Simulation summary

rev-vdW-DF2 run on adsorbed SiH3F on W(110) finished: shortest adsorbate-to-substrate Si–W bond distance = 2.51 angstrom, shortest adsorbate-to-substrate H–W bond distance = 1.82 angstrom, internal F-Si bond length of the adsorbate = 1.61 angstrom, longest Si-H bond length in the adsorbate = 1.74 angstrom